{"formula": "c-Si", "case": "Zn_{Si}–Ga_{Si} pair, charge 0, spin 1/2, about Cs symmetry, nucleus: Si with 4 Si at 2.35 to 2.36 Å, 2.35 Å from the atom with the most spin, mean of 2 alike", "xc": "DD-PBE0 on HSE06 geometries", "remark": "probably depends on the cell's size", "net spin on the atom (in its Voronoi cell) [electrons]": 0.026}